Computed values

Fe6PtNi in P4/mmm, P4/mmm configuration, 67% heteroatomic pairs
functional: MS-B86bl
remark: doubtful: it includes the strain energy of another functional's geometry
energy relative to the ordered Fm-3m structure: -51.32 meV/atom

WSSe in P3m1, P3m1 configuration, 13% heteroatomic pairs
functional: rev-vdW-DF2
E_f: -0.75 eV atom⁻¹